DFT results

gaseous NbF4(NEtMe)⁺, doublet, cation of: (ethylmethylamido)tetrafluoroniobium / ωB97X-D3(BJ) (remark: the ion is at best metastable) / highest Hirshfeld spin population on one F atom: 0.03 / Hirshfeld spin population on the ethylmethylamido ligand: 0.95